Calculated properties

[r²SCAN molecular dynamics] clean Pt(111), one impact of a neutral 14.3 eV Xe atom, incident at 45° from the normal, on a line that passes 1.09 Å from Pt at the top and 1.00 Å from Pt at the top, slab at 0 K (remark: one trajectory, not a mean): greatest depth of the Xe (below the host's highest atom, negative above it) = -1.75 Å, closest approach of the projectile to any Pt atom = 1.98 Å, greatest recoil energy of any of the slab's Pt atoms = 5.00 eV